Simulation summary

Calculations on B2CoFe2 (P4/mbm) with r²SCAN yield a net moment of 1.25 μB/atom.
With HSEsol, we obtain for a (010) slab of Mn2O8WZr (Cmmm) (slab thickness = 3.5 Å) (remark: not the ground state) a net moment of 0.67 μB/atom.
Calculations on CoNiRu2 (Pmmm) with AM05 yield a net moment of 0.27 μB/atom.
With r²SCAN, we obtain for a (10-10)-cut slab of GaSc3 (approx. thickness 11 Å, Ti instead of the outermost Sc) a net moment of 0.92 μB/atom.
With r²SCAN, we obtain for the (010) surface of V5Mn6Si (Cmmm) (12.0 Å film) (remark: doubtful) a net moment of 0.52 μB/atom.
Calculations on a (001) slab of Au6CrPd2 (C2/m) (slab thickness = 12.1 Å) with r²SCAN (remark: not the ground state) yield a net moment of 0.45 μB/atom.
With r²SCAN, we obtain for a (100) slab of trirutile O6Ta2V (slab thickness = 7.1 Å) (remark: not the ground state) a net moment of 0.26 μB/atom.
Calculations on a (010)-cut slab of OZr2 (approx. thickness 8 Å, Ti instead of the outermost Zr) with HISS yield a net moment of 0.47 μB/atom.
With vdW-DF2, we obtain for a (0001)-cut slab of Co4Fe (approximately 8 Å thick, {111} in cubic notation, with manganese replacing the outermost cobalt) a net moment of 2.26 μB/atom.
Calculations on a (10-10) slab of Cl3CoK (P63/mmc) (slab thickness = 11.8 Å) with r²SCAN yield a net moment of 0.60 μB/atom.
Calculations on a (10-11) slab of Eu2O2S (P-3m1) (slab thickness = 11.9 Å) with LDA yield a net moment of 2.40 μB/atom.
With MS-PBEl, we obtain for IrNi3Pd2 (Amm2) a net moment of 0.58 μB/atom.
With r2SCAN+D3(BJ), we obtain for a (010) slab of BaF8Mo2 (Immm) (slab thickness = 8.3 Å) (remark: not the ground state) a net moment of 0.55 μB/atom.
With GGA-PBEsol, we obtain for Co2Ge (Pnma) a net moment of 0.26 μB/atom.
Calculations on a 2D slab of Cl6MnRh (C2) (1 layer thick) with rev-vdW-DF2 yield a net moment of 0.50 μB/atom.
With r²SCAN, we obtain for a (110) slab of CoRh2Ru (P4/mmm) (slab thickness = 5.6 Å) a net moment of 0.63 μB/atom.
With r2SCAN+D3(BJ), we obtain for a 2D slab of Te5V (Cmcm) (2 ML) a net moment of 0.17 μB/atom.
With r²SCAN, we obtain for AuCo2Zr3 (P4/mmm) a net moment of 0.41 μB/atom.
With r²SCAN, we obtain for BaO6OsRhSr (R3) a net moment of 0.30 μB/atom.
Calculations on MgMnTe2 (P-4m2) with HSE (remark: not the ground state) yield a net moment of 1.25 μB/atom.
Calculations on Cr2O6Re (P42/mnm) with PBEsol+U yield a net moment of 0.78 μB/atom.
Calculations on the (010) surface of LiVF4 (Cmmm) (10.0 Å film) with WC yield a net moment of 0.33 μB/atom.
With GGA-PBEsol, we obtain for a (100) slab of CeCuOTe (P4/nmm) (slab thickness = 12.1 Å) a net moment of 0.25 μB/atom.
Calculations on a (010) slab of NiO6V2 (Amm2) (slab thickness = 5.3 Å) with PBEsol+U yield a net moment of 0.22 μB/atom.
With PBEsol+SOC, we obtain for a (110) slab of AlRuTaV (F-43m) (slab thickness = 4.4 Å) a net moment of 0.58 μB/atom.
Calculations on a (101) slab of Ag4CoSc5 (P4/mmm) (slab thickness = 9.6 Å) with GGA-PBEsol yield a net moment of 0.01 μB/atom.
Calculations on a (10-10)-cut slab of GaMn3 (approx. thickness 9 Å, Al instead of the outermost Ga) with GGA-PBEsol (remark: doubtful) yield a net moment of 0.36 μB/atom.
Calculations on MnNaO6Si2 (C2/c) with r²SCAN yield a net moment of 0.40 μB/atom.
With GGA-PBEsol, we obtain for Au3CuIr2Ni10 (Pmmm) (remark: doubtful) a net moment of 0.20 μB/atom.
Calculations on CsNiI3 (P63/mmc) with HSE (remark: not the ground state) yield a net moment of 0.40 μB/atom.
Calculations on a (001) slab of MnSi2 (I4/mmm) (slab thickness = 7.3 Å) with BLYP+SOC yield a net moment of 0.04 μB/atom.
Calculations on a (001) film of RuInO4 (about 8 Å thick (on the ordered crystal's own axes), with S for the outermost O) with r²SCAN yield a net moment of 0.04 μB/atom.